Computed values

| Compound | System | Theory | Remark | Result |
|---|---|---|---|---|
| amorphous HfO2 with 6.7 OH per nm² | HfCl4 adsorbed on a full inhibitor layer of 1-hexyne (bound by BuCCH + OH* → C6H9* + H2O; 5.0 per nm²), less one molecule per cell,, 1.19 nm² cell | transition-state theory on optB88-vdW//r²SCAN+rVV10 | not checked against measurements; it binds more strongly between the inhibitors; one patch of a glass that a learned potential made; rates may be too high at low temperature; with estimated vibrations | activation energy of non-dissociative desorption at 250 °C (Arrhenius) 0.67 eV; log10 of the molecular desorption rate constant in s⁻¹ at 150 °C 8.5; log10 of the molecular desorption rate constant in s⁻¹ at 250 °C 10.0; log10 of the molecular desorption rate constant in s⁻¹ at 350 °C 11.1 |
| bare W(110) | Hf(NO3)4 adsorbed on a full inhibitor layer of butanethiol (bound by BuSH → C4H9S* + ½ H2; 6.1 per nm²), less one molecule per cell,, 1.48 nm² cell | transition-state theory on rev-vdW-DF2//r²SCAN+rVV10 | not checked against measurements; the adsorbed precursor is ionized, so this holds only at about one per cell; the reference layer relaxed to a lower form; with estimated vibrations | activation energy of non-dissociative desorption at 250 °C (Arrhenius) 0.88 eV; log10 of the molecular desorption rate constant in s⁻¹ at 150 °C 7.1; log10 of the molecular desorption rate constant in s⁻¹ at 250 °C 9.1; log10 of the molecular desorption rate constant in s⁻¹ at 350 °C 10.5 |
| pristine (100) surface of TiN | reaction [C5H4N]* + Mo(cht)(CO)3 → [C5H4N]Mo(cht)(CO)2* + CO (Mo(cht)(CO)3 = tricarbonyl(cycloheptatriene)molybdenum) at a full inhibitor layer of pyridine (bound by pyridine → C5H4N* + ½ H2; 4.5 per nm²), A = 1.78 nm², P = 10 Pa | transition-state theory on rev-vdW-DF2//r²SCAN+rVV10 | not checked against measurements; from a constrained structure, not a true saddle; its electronic state is in doubt; with estimated vibrations | log10 of the first-order rate constant for reaction of the adsorbed species, in s⁻¹, at 250 °C -44.6 |
| methylated amorphous SiO<sub>2</sub> with 2.8 × 10¹⁴ Si-CH<sub>3</sub>/cm² and 1.4 × 10¹⁴ OH/cm² (SiOCH model) | Co(CO)3(NO) adsorbed on a full inhibitor layer of (dimethylamino)trimethylsilane (bound by SiMe3(NMe2) + H* → SiC3H9* + C2H7N; 0.7 per nm²), A = 1.45 nm², P = 10 Pa | transition-state theory on rev-vdW-DF2//r²SCAN+rVV10 | not checked against measurements; one patch of a glass that a learned potential made; the slab may have a lower form; with estimated vibrations | log10 of the equilibrium fractional coverage by the intact molecule at 250 °C, ignoring reactions -9.7 |
| bare Cu(100) slab | reaction HfCl4 → HfCl3* + Cl* at a full inhibitor layer of butanethiol (bound by BuSH → C4H9S* + ½ H2; 5.9 per nm²), A = 1.01 nm², P = 10 Pa | transition-state theory on optB88-vdW//r²SCAN+rVV10 | not checked against measurements; an inhibitor lifts off the surface, over an unknown barrier; includes a rearrangement of the surface; the inhibitors move aside, over an unknown barrier; with estimated vibrations | log10 of the first-order rate constant for reaction of the adsorbed species, in s⁻¹, at 250 °C -4.1 |
| OH-terminated amorphous Al<sub>2</sub>O<sub>3</sub> (7.2 OH nm⁻²) | reaction O-[C3H9Si]* + InCp → O-In* + [C3H9Si]C5H5 (InCp = (cyclopentadienyl)indium) at a full inhibitor layer of (dimethylamino)trimethylsilane (bound by SiMe3(NMe2) + H* → SiC3H9* + C2H7N; 2.7 per nm²), A = 1.11 nm² per cell | r²SCAN+rVV10 | an unconfirmed saddle; one patch of a glass that a learned potential made; the slab has a lower form | reacting Si-C distance at the transition state 2.23 Å; reacting In-O distance at the transition state 2.26 Å; reacting Si-O distance at the transition state 1.84 Å; d(In–C)_TS, shortest of 5 reacting pairs 2.65 Å; transition-state In···C separation, maximum of 5 reacting pairs 3.36 Å |
| bare Ru(0001) slab | tetrakis(dimethylamido)hafnium adsorbed on a full inhibitor layer of (dimethylamino)dimethyl(octyl)silane (bound by SiMe2(nOct)(NMe2) → SiC12H28N* + ½ H2; 1.9 per nm²), less one molecule per cell,, A = 1.57 nm², P = 10 Pa | transition-state theory on r²SCAN+rVV10 | not checked against measurements; a better pose may have been missed; the reference layer relaxed to a lower form; with estimated vibrations | log10 of the equilibrium fractional coverage by the intact molecule at 250 °C, ignoring reactions -4.2 |
| OH-terminated amorphous InGaZnO<sub>4</sub> (6.9 OH nm⁻²) | reaction [C6H5N]H* + Ru(EtCp)2 → [C6H5N]Ru(EtCp)* + EtCpH (Ru(EtCp)2 = bis(ethylcyclopentadienyl)ruthenium) at a full inhibitor layer of aniline (bound by aniline + OH* → C6H6N* + H2O; 4.3 per nm²), less one molecule per cell,, A = 1.16 nm² per cell | optB88-vdW//r²SCAN+rVV10 | not checked against measurements; one patch of a glass that a learned potential made; the slab has a lower form | ΔE<sub>rxn</sub> (separated reactants → adsorbed products) 1.91 eV; reaction energy from the separated reactants to the separated products 2.33 eV |
| wurtzite CoO(0001) with 5.7 bridging OH per nm² (a model of cobalt's native oxide), carrying the product of Ru(tmm)(CO)3 → C7H5O3Ru* + H* (by C-H scission, and then H2O leaves to the gas, taking the surface's OH with it) | reaction Ru(CO)3(C4H5)* + H2 → Ru(CO)2(C4H5)(H2)* + CO, 1.40 nm² cell | rev-vdW-DF2//r²SCAN+rVV10 | not checked against measurements; a lower path may exist; the precursor's own reaction is doubtful; this method nearly closes the oxide's gap | ΔE‡ (from the adsorbed state) 1.29 eV; TS energy relative to separated reactants 1.32 eV |
| Si(100)-(2×1), with one NH2 and one H on each dimer, and every NH2 on the same side of the row | tricarbonyl(2,3-dimethylbutadiene)ruthenium adsorbed, 1.18 nm² cell | r²SCAN+rVV10 | - | shortest O–H distance between the molecule and the surface (O in the molecule, H in the surface) 2.25 Å |